compound & symmetry & case & functional & E_surf [J/m2] \\
\hline
TaSiC2 & P3m1 & (11-20) facet, film thickness 9.7 Å & SevenNet-l3i5 (machine-learned potential) & 1.64 \\